elementary step MoO(NH$_{2}$)Cl$_{2}$* → MoO(HCl)(NH)Cl* on β-Mo$_{2}$N(001) with Mo/N termination by optB88-vdW//rev-vdW-DF2 (remark: this method puts whole depositions too far uphill) => reaction energy for separately adsorbed reactants and products 2.49 eV
a-InGaZnO (In:Ga:Zn = 3:1:2), O atom (bonded to 1 In and 2 Ga at 1.86 to 2.11 Å), defect-free, quenched sample 1 by r2SCAN with semicore states (remark: such values missed their lab check; a learned potential made the glass) => ¹⁷O QCC (C_Q) 5.40 MHz
conversion of adsorbed WCl$_{6}$ and adsorbed silicon into adsorbed WCl$_{5}$ and adsorbed SiCl on W(110) by harmonic transition-state theory on rev-vdW-DF2 (remark: this method missed its lab check on barriers; the path may rise further; only an estimate, as no saddle converged) => common logarithm of the rate constant of the forward reaction in s⁻¹ per site, at 200 °C and unit coverages 10.0, common logarithm of the rate constant of the forward reaction in s⁻¹ per site, at 300 °C and unit coverages 10.4, common logarithm of the rate constant of the forward reaction in s⁻¹ per site, at 400 °C and unit coverages 10.7, lg(k$_{rev}$/s⁻¹) at 300 °C, site-normalised, unit coverages -17.9
free pair of neutral copper and barium atoms, lowest electronic state found, relative to the separate atoms by scalar-relativistic ωB97M-V (remark: not checked against measurements) => pair potential V(r) at r = 0.7 Å 739.6 eV, pair potential V(r) at r = 0.8 Å 440.8 eV, pair potential V(r) at r = 0.9 Å 263.5 eV, pair potential V(r) at r = 1 Å 160.5 eV, pair potential V(r) at r = 1.1 Å 100.5 eV, pair potential V(r) at r = 1.2 Å 64.36 eV
clean ruthenium (0001) surface, reaction Ru(chd)(CO)3 → Ru(chd)(CO)2* + CO* (Ru(chd)(CO)3 = tricarbonyl(1,3-cyclohexadiene)ruthenium) at a full inhibitor layer of aniline (bound by aniline → C6H6N* + ½ H2; 1.9 per nm²), 1.57 nm² cell by r2SCAN+rVV10 (remark: not checked against measurements; from a constrained structure, not a true saddle) => transition-state energy relative to the separated reactants -4.00 eV, change in transition-state energy on inhibition, inhibited minus uninhibited, most favourable site on each surface 0.06 eV
P42/nmc-phase Hf$_{0.5}$Zr$_{0.5}$O$_{2}$ with 6.25% Y cation substitution, charge-compensated by vacancies on 1.56% of O sites, plus uncompensated vacancies on another 3.12% of O sites, stress-free, one quasi-random Hf15Zr15Y2O61 cell by DFT-LDA (remark: the same calculation in r2SCAN+rVV10 missed its lab check) => energy relative to the polar orthorhombic Pca2_1 phase -10.7 meV per formula unit
gas-phase electron-impact dissociative ionization TaCl$_{3}$Br + e⁻ → Br⁺ + TaCl$_{3}$ + 2e⁻ by r2SCAN-D4//ωB97X-D3(BJ) (remark: not checked against measurements; includes a large, rough spin-orbit shift; a ground state's spin is unsure) => 0 K thermochemical threshold energy 15.61 eV
alpha-quartz SiO$_{2}$ (P3$_{2}$21), vacancy–F defect pair ($\mathrm{Va_{O}}$–$\mathrm{F_{O}}$), charge -1, atom: Si with 3 O at 1.68 to 1.75 Å, 1 F at 1.72 Å and 1 Si at 2.37 Å, 1.2 Å from the defect by r²SCAN => QTAIM atomic charge of Si in the ground state 2.89 e, Si Bader charge variation ΔQ with respect to the perfect lattice -0.34 e
fluorinated β-phase Ga$_{2}$O$_{3}$(010) with 11.6 F per square nanometre, ligand transfer F* + HI → I* + HF, which hands I to a top Ga atom (originally bonded to 3 F and 2 O), 1.37 nm² cell by r2SCAN+rVV10 (remark: not checked against measurements; the surface is metastable, as it has a lower form) => reactant adsorption energy before reaction (negative means binding) -0.77 eV, reaction energy from the separated reactants to the adsorbed products, before desorption -1.34 eV, ΔE (separated reactants → separated products, most stable surface structure found) -0.74 eV
interstitial O in a TiN(001)/m-HfO$_{2}$(010)/TiN(001) stack, 6.4 Å from the electrode's outer plane at interface 1, in the monoclinic HfO2, 9.4×10¹³ per cm² by LAK (remark: one site in one model; the defect moves or rebonds away from this site; includes another atom's leaving its site) => defect charge state with E$_{F}$ aligned to the electrode Fermi level -2 e, electron transfer to the electrode from the defect (QTAIM/Bader), number of electrons -1.01, Bader charge on O -1.36 e
amorphous InGaZnO4 of low density (5.24 g/cm³), Ga atom (with a share of the trapped electrons; neighbours O at 1.93, 2.02 and 2.05 Å; nearest metal Zn at 2.47 Å; 1.67 Å from the defect) at an O vacancy holding one H (charge -1; as H on metal; the missing O was bonded to 2 Ga and 1 Zn; nearest metals Zn at 1.5 Å, Ga at 1.7 Å, Ga at 2.1 Å, In at 3.3 Å and In at 3.8 Å) by HSE06 on r2SCAN geometries (remark: such values missed their lab check; a learned potential made the glass; metals trap two of the electrons, and in HSE06 such forms are almost never as stable as charge +1) => quadrupole interaction constant C_Q of the ⁷¹Ga nucleus -34.9 MHz, η (EFG) 0.24
gas-phase reaction HfCl3(OiPr) → HfCl3(OH) + propene by CCSD(T)//PBE0-D3(BJ) (remark: not checked against measurements) => reaction enthalpy at 298 K 77.7 kJ mol⁻¹
polar orthorhombic ZrO$_{2}$ (space group 29) with a cation-site Ge fraction of 6.25%, (111) film at +2% biaxial strain, one quasi-random Zr30Ge2O64 cell, uniform polarization reversal through the tetragonal structure by r2SCAN+rVV10 (remark: not checked against measurements; the polar phase is strongly distorted; the path passes a structure below both polar states; the tetragonal structure is distorted) => ferroelectric switching energy barrier 18.7 meV per formula unit
gas-phase dissociation Hf(NMe2)3(OH)⁻ → Hf(NMe2)3 + OH⁻ by ωB97M-V//ωB97X-D3(BJ) (remark: not checked against measurements; more diffuse functions might bind the anion more; the ion is at best metastable) => energy change on dissociation at 0 K 3.45 eV
Ag adatom on freestanding perfect graphene, biaxially stretched by 4% by r2SCAN+rVV10 (remark: not checked against measurements) => trans-sheet penetration energy barrier measured from the as-landed position 9.80 eV
conversion of adsorbed CH$_{3}$C(CH)O and adsorbed oxygen into adsorbed CH$_{3}$C(C)O and adsorbed OH on Rh(111) by RPBE//rev-vdW-DF2 => activation energy relative to the separately adsorbed reactants 1.65 eV
F-adsorbed δ-Ni$_{2}$Si(100) (Ni termination, axis order b < a < c), 1.05 nm² cell by r2SCAN+rVV10//rev-vdW-DF2 (remark: not checked against measurements) => adlayer formation energy per adsorbate at 1.0/nm², with gas-phase F$_{2}$ as the reference state -3.72 eV, adlayer formation energy per adsorbate at 3.8/nm², with gas-phase F$_{2}$ as the reference state -3.68 eV
gas-phase dissociation SiMe3Br⁻ (in loosely held pieces) → SiMe3⁻ + Br by ωB97M-V//ωB97X-D3(BJ) (remark: not checked against measurements; the ion is at best metastable) => energy change on dissociation at 0 K 2.75 eV
HF-induced Si–O bond scission in Si(CH$_{3}$)$_{2}$F–OSiH$_{3}$ (low-k OSG cluster model) in water, 3 further explicit waters, etchant at 1 mol/L, associative path by PBE0-D3(BJ)/SMD//B3LYP-D4 (remark: this method missed its lab check) => Gibbs energy of activation at 25 °C taken as the largest increase from the reactants or any preceding minimum 71.6 kJ mol⁻¹, log10 of the Eyring rate constant per bond (s⁻¹) at 25 °C and 1 M etchant 0.3
gas-phase reaction Ti(NMe2)3(acac) → Ti(NMe2)2(acac) + NMe2, acac: acetylacetonato by PBE0-D3(BJ) => length of the Ti-N bond to the dissociating ligand before dissociation 1.921 Å, total Wiberg-Mayer bond order to the dissociating ligand 0.98, relaxed force constant of the bond that breaks 271 N/m, Q$_{Bader}$(L), L = leaving ligand, reactant geometry -0.49 e, electronic dissociation energy to unrelaxed fragments 307 kJ mol⁻¹
gas-phase formation of SiHCl$_{2}$I and HCl from SiHCl$_{3}$ and HI by protonolysis by ωB97M-V//ωB97X-D3(BJ) => enthalpy of reaction at 298 K 21.6 kJ mol⁻¹, Gibbs free energy of reaction at 100 °C and 1 bar 18.3 kJ mol⁻¹, Gibbs free energy of reaction at 200 °C and 1 bar 17.5 kJ mol⁻¹, Gibbs free energy of reaction at 300 °C and 1 bar 16.6 kJ mol⁻¹, Gibbs free energy of reaction at 400 °C and 1 bar 15.8 kJ mol⁻¹
YF$_{3}$ (010), ligand transfer F* + Hhfac → hfac* + HF, which hands hfac to a top Y atom (originally bonded to 8 F), 1.66 nm² cell by RPBE//r2SCAN+rVV10 (remark: not checked against measurements; the product has a lower form) => net reaction energy including product desorption, relative to the separated reactants 1.13 eV, product desorption energy 0.33 eV
gaseous NiCl2(PMe3)2 by r2SCAN-D4//PBE0-D3(BJ) (remark: a ground state's spin is unsure) => energy of the triplet relative to the singlet 17.6 kJ mol⁻¹
indium zinc oxide (amorphous, 5 In per 1 Zn), In atom (bonded to 6 O; 2.21 Å from the defect) at an O vacancy (charge +2; the missing O was bonded to 4 In; nearest metals In at 2.1 Å, In at 2.2 Å, In at 2.3 Å, In at 2.3 Å and In at 3.4 Å) by r²SCAN (remark: not checked against measurements; a learned potential made the glass; includes a lasting rearrangement of the glass; without the cell's charged background, about 0.2 eV higher per unit of positive charge; with the core hole its sign may differ) => initial-state In 1s core-level shift (CLS) from the mean In binding energy in the defect-free film 0.12 eV, initial-state contribution to the In 1s binding energy shift, referenced to the same atom with no defect present 0.14 eV
zinc-blende GaAs (F$\bar{4}$3m) by HSE06 (partly with r2SCAN force constants) => phonon cutoff frequency 8.83 THz, directionally averaged slow transverse sound velocity 2.88 km/s, orientation-averaged fast shear wave velocity 3.23 km/s, longitudinal speed of sound v$_{L}$ averaged over all directions 5.16 km/s
CNC(CH3)(O)NC adsorbed on Ni(111) by rev-vdW-DF2 (remark: this method missed its lab check) => formation energy relative to CH$_{4}$(g), NH$_{3}$(g), H$_{2}$O(g) and H$_{2}$(g) 6.29 eV
RuAl(110) (clean surface), surface Ru atom (bonded to H, 6 Al and 4 Ru; level with the adsorbate-free surface's top heavy atom; one of 2 alike) beside intact adsorbed ZrCp(NMe2)3, coverage 1.00 per nm² by r2SCAN on r2SCAN+rVV10 geometries => Q$_{Bader}$ of Ru (ground state) -1.76 e, Bader charge of Ru with the core hole (hole charge included) -1.59 e
gaseous SiBr4, 10 Pa in 100 Pa of N2 by unimolecular rate theory on CCSD(T)//PBE0-D3(BJ) (remark: the same calculation in ωB97M-V missed its lab check on main-group rates) => log₁₀ k$_{uni}$,tot (s⁻¹), upper bound for one-step decomposition at T = 100 °C -34.0, log₁₀ k$_{uni}$,tot (s⁻¹), upper bound for one-step decomposition at T = 200 °C -23.6, log₁₀ k$_{uni}$,tot (s⁻¹), upper bound for one-step decomposition at T = 300 °C -17.0, log₁₀ k$_{uni}$,tot (s⁻¹), upper bound for one-step decomposition at T = 400 °C -12.4
gas-phase electron-impact dissociative ionization GeCl$_{2}$I$_{2}$ + e⁻ → Cl⁺ + GeClI$_{2}$ + 2e⁻ by ωB97M-V//ωB97X-D3(BJ) (remark: not checked against measurements) => 0 K thermochemical threshold energy 16.56 eV
indium gallium oxide (amorphous, 3 In per 1 Ga), Ga atom (neighbours O at 1.81, 1.81, 1.87 and 1.88 Å; nearest metal In at 2.98 Å), defect-free, quenched sample 2 by r2SCAN ΔSCF (remark: not checked against measurements; a learned potential made the glass) => Ga 2p chemical shift in binding energy, referenced to the average of all Ga sites in the defect-free film -0.36 eV
gaseous SeCl3⁺, singlet, cation of: selenium trichloride by ωB97X-D3(BJ) => Hirshfeld charge of the selenium atom 0.61 e, Hirshfeld partial charge on each chlorine atom 0.13 e
rock salt AlN with Nd on 8.33% of the cation sites, stress-free, one quasi-random Al44Nd4N48 cell by HSE06 on r2SCAN+rVV10 geometries (remark: the same calculation in r2SCAN+rVV10 missed its lab check) => ΔE vs. wurtzite (B4) 418.7 meV per formula unit